Simulation summary

Q: What does HSE06 give for interstitially incorporated C close to where the SiO2 film meets the 4H-SiC(11-20) substrate (0.9 Å into the 4H-SiC from interface 1, bonded to 1 C + 2 Si at charge +2, bonded to 1 C + 3 Si at charge -2) (remark: one site in one model; the defect moves or rebonds away from this site; this method missed its lab check)?
A: The isotropic C-13 hyperfine coupling of the atom with the largest spin density, charge state +1 is 49.3 MHz.